a mean-field microkinetic model on r2SCAN+rVV10//rev-vdW-DF2 (worse than guessing on published processes) predicts that the thermal ALD cycle for NiAl on the Al-terminated (100) face of NiAl with Ni(CO)$_{4}$ in the first half-cycle and AlH$_{3}$(N(CH$_{3}$)$_{3}$) in the second (doses: 10 Pa for 2 s then 100 Pa for 10 s, with 5 s purges) (remark: this model missed its lab check; growth from the precursor alone may be false; the model has no sink for the precursor's carbon, so any that stays limits growth; saturation is unsure, as dense layers rebuild the surface; unlimited, CVD-like growth from an endless supply of gas, off the film's composition, with solid C favoured; the co-reactant alone keeps depositing its own metal; the precursor alone deposits more if its residues can form a compound) has a net Al deposition per ALD cycle at 200 °C of 1400 atoms/nm² and a net Ni deposition per ALD cycle at 200 °C of 1.6 atoms/nm². a mean-field microkinetic model on optB88-vdW//rev-vdW-DF2 (worse than guessing on published processes) predicts that thermal ALD of CuAl on Al/Cu-terminated η2-CuAl(001) (axes b < c < a) from [CuCl]3, then AlH3(N(CH3)3) (doses: 10 Pa for 2 s then 100 Pa for 10 s, with 5 s purges) (remark: this model missed its lab check; growth may be false or begin too cold, as the functionals may put it too far downhill; growth from the precursor alone may be false; saturation is unsure, as dense layers rebuild the surface; unlimited, CVD-like growth from an endless supply of gas, off the film's composition; the amount may depend on the film's assumed reach; the co-reactant alone keeps depositing its own metal; the outcome rests on a by-product's vapour pressure, which is very unsure) has a net Al deposition per ALD cycle at 100 °C of 180 atoms/nm² and a net Cu deposition per ALD cycle at 100 °C of 76 atoms/nm². a mean-field microkinetic model on optB88-vdW//rev-vdW-DF2 (worse than guessing on published processes) predicts that thermal ALD of Ni2Al3 on Al-terminated Ni2Al3(10-11) from Ni(tmeda)Cl2, then Al(N(CH3)2)3, then H2 (doses: 10 Pa for 2 s then 100 Pa for 10 s then 100 Pa for 10 s, with 5 s purges, tmeda: tetramethylethylenediamine) (remark: this model missed its lab check; the precursor already loosens a ligand as it lands; the model has no sink for the precursor's carbon, so any that stays limits growth; no growth of Ni2Al3, with solid C favoured; that may be false, as this functional puts deposition too far uphill; a gap in growth may be false, as a full layer can jam in the model) has a net Al deposition per ALD cycle at 200 °C of 0.00 atoms/nm² and a net Ni deposition per ALD cycle at 200 °C of 0.00 atoms/nm².